Compound & Symmetry & Functional & Result \\
\hline
tetragonal In$_2$Ga$_2$Al & P4/mbm & r2SCAN & imaginary part of the dielectric constant due to interband transitions at 3 eV 6.5; imaginary part of the dielectric constant due to interband transitions at 5 eV 1.3 \\
tetragonal NdPd2Si2 & I4/mmm, tetragonal & r2SCAN & imaginary part of the dielectric constant due to interband transitions at 3 eV 7.6; imaginary part of the dielectric constant due to interband transitions at 5 eV 7.5 \\
tetragonal Sr$_2$Rh$_4$InSn$_3$ & P$\bar{4}$m2 & r2SCAN & imaginary part of the dielectric constant due to interband transitions at 3 eV 7.3; imaginary part of the dielectric constant due to interband transitions at 5 eV 4.9 \\
Ca2TiTaN4 & P2/m & r2SCAN & imaginary part of the dielectric constant due to interband transitions at 3 eV 7.8; imaginary part of the dielectric constant due to interband transitions at 5 eV 5.0 \\
HfZr2Ir2CuAl3 & Amm2 & r2SCAN & imaginary part of the dielectric constant due to interband transitions at 3 eV 15; imaginary part of the dielectric constant due to interband transitions at 5 eV 10 \\
rhombohedral Ir$_2$ZnIn$_4$ & R$\bar{3}$m & r2SCAN & imaginary part of the dielectric constant due to interband transitions at 3 eV 10; imaginary part of the dielectric constant due to interband transitions at 5 eV 5.4 \\
monoclinic BiSb$_2$ & C2/m & r²SCAN+rVV10 & imaginary part of the dielectric constant due to interband transitions at 3 eV 26; imaginary part of the dielectric constant due to interband transitions at 5 eV 6.0 \\
YNiC2 & Amm2 & r2SCAN & imaginary part of the dielectric constant due to interband transitions at 0.5 eV 3.8; imaginary part of the dielectric constant due to interband transitions at 0.75 eV 4.5; imaginary part of the dielectric constant due to interband transitions at 1 eV 5.2; imaginary part of the dielectric constant due to interband transitions at 1.25 eV 6.7; imaginary part of the dielectric constant due to interband transitions at 1.5 eV 11; imaginary part of the dielectric constant due to interband transitions at 2 eV 16 \\
tetragonal Cu$_2$InGeTe$_4$ & I$\bar{4}$2m & r²SCAN+rVV10 & imaginary part of the dielectric constant due to interband transitions at 0.5 eV 0.19; imaginary part of the dielectric constant due to interband transitions at 0.75 eV 4.7; imaginary part of the dielectric constant due to interband transitions at 1 eV 11; imaginary part of the dielectric constant due to interband transitions at 1.25 eV 9.0; imaginary part of the dielectric constant due to interband transitions at 1.5 eV 5.8; imaginary part of the dielectric constant due to interband transitions at 2 eV 7.2 \\
orthorhombic AsTe$_3$ & Cmmm & r²SCAN+rVV10 & imaginary part of the dielectric constant due to interband transitions at 0.5 eV 127; imaginary part of the dielectric constant due to interband transitions at 0.75 eV 80; imaginary part of the dielectric constant due to interband transitions at 1 eV 30; imaginary part of the dielectric constant due to interband transitions at 1.25 eV 14; imaginary part of the dielectric constant due to interband transitions at 1.5 eV 8.3; imaginary part of the dielectric constant due to interband transitions at 2 eV 3.9 \\
orthorhombic LaYRh$_2$Ge$_4$ & Immm & r2SCAN & imaginary part of the dielectric constant due to interband transitions at 3 eV 13; imaginary part of the dielectric constant due to interband transitions at 5 eV 11 \\
Ru5Ga6 & Immm & r2SCAN & imaginary part of the dielectric constant due to interband transitions at 3 eV 12; imaginary part of the dielectric constant due to interband transitions at 5 eV 6.3 \\
CaSnSb2 & I4/mcm & r²SCAN+rVV10 & imaginary part of the dielectric constant due to interband transitions at 0.5 eV 4.8; imaginary part of the dielectric constant due to interband transitions at 0.75 eV 4.6; imaginary part of the dielectric constant due to interband transitions at 1 eV 10; imaginary part of the dielectric constant due to interband transitions at 1.25 eV 17; imaginary part of the dielectric constant due to interband transitions at 1.5 eV 20; imaginary part of the dielectric constant due to interband transitions at 2 eV 25 \\
YNb2Ru5B2 & Cmmm & r2SCAN & imaginary part of the dielectric constant due to interband transitions at 3 eV 28; imaginary part of the dielectric constant due to interband transitions at 5 eV 13 \\
HoPd2Ge & Pnma & r2SCAN & imaginary part of the dielectric constant due to interband transitions at 0.5 eV 45; imaginary part of the dielectric constant due to interband transitions at 0.75 eV 37; imaginary part of the dielectric constant due to interband transitions at 1 eV 28; imaginary part of the dielectric constant due to interband transitions at 1.25 eV 26; imaginary part of the dielectric constant due to interband transitions at 1.5 eV 26; imaginary part of the dielectric constant due to interband transitions at 2 eV 24 \\
tetragonal CaNi$_4$Si$_4$ & I4/m & r2SCAN & imaginary part of the dielectric constant due to interband transitions at 0.5 eV 7.6; imaginary part of the dielectric constant due to interband transitions at 0.75 eV 6.1; imaginary part of the dielectric constant due to interband transitions at 1 eV 7.5; imaginary part of the dielectric constant due to interband transitions at 1.25 eV 9.6; imaginary part of the dielectric constant due to interband transitions at 1.5 eV 14; imaginary part of the dielectric constant due to interband transitions at 2 eV 22 \\